YAu4(100) surface (space group C2/m, No. 12), film 10.0 angstroms in thickness by DFT (PBEsol) => γ_surf 1.45 J/m²
Mg2CdZnO4 (space group P-4m2, No. 115), gallium substituting for zinc, on 1 of 8 sublattice sites by DFT-LDA (remark: doubtful: it includes the strain energy of another functional's geometry) => substitution energy -0.52 eV
Ga3As2N (space group Cmc21, No. 36) by r2SCAN meta-GGA => bulk modulus B 100 GPa
Zr3TaWC5 (space group Cm), neutral Zr vacancy (site 2 of 3), 30-atom cell, from the pure elements by r2SCAN+SOC (remark: doubtful: it includes the strain energy of another functional's geometry) => energy of formation 8.79 eV
Y6Ru5Ag (space group Immm), (001) surface, 7.2 Å film by PET-MAD-S 1.6 (machine-learned potential) => γ_surf 1.77 J/m²
C40 CrSi2 (space group P6222), Ta substituting for Cr, 1 in 9 by SevenNet-0 (machine-learned potential) => substitution energy 0.17 eV
C15 NbCo2 (space group Fd-3m, No. 227), lead substituting for niobium, on 1 of 8 sublattice sites by WC (remark: doubtful: it includes the strain energy of another functional's geometry) => substitution energy 1.45 eV
Pt (platinum), (311) slab, film 3.5 angstroms in thickness by r2SCAN meta-GGA => γ_surf 1.98 J/m²; vs observed: Pt (Fm-3m): mean surface energy = 2.28 J/m² (polycrystal)
Pb8Se3Te5 (space group Pmm2), neutral Pb vacancy (site 2 of 6), 32-atom cell by r2SCAN meta-GGA => mean radial displacement of the defect's first coordination shell (positive outward) 0.024 Å, maximum change in position of a host atom 0.357 Å
pyrochlore iridate Y2Ir2O7, nitrogen substituting for oxygen (next to 2 Ir), on 1 of 28 sublattice sites by r2SCAN meta-GGA => substitution energy 2.65 eV
MgMnAu2 (space group P4/mmm) by BLYP (remark: doubtful: it includes the strain energy of another functional's geometry) => E_f -0.34 eV per atom
Cd5ZnSe5Te (space group P1, No. 1) by DD-r2SCANH => calculated width of the largest electronic gap close to EF 1.648 eV, calculated gap between the highest occupied and lowest unoccupied levels 1.648 eV